Simulation summary

We ran DFT (PBE) on Nb6O3Si2C in C2 (remark: doubtful: it includes the strain energy of another functional's geometry) and found that its enthalpy of mixing ΔH_mix from the Imm2 end members Nb2OC and Nb2OSi is 92.42 meV atom⁻¹.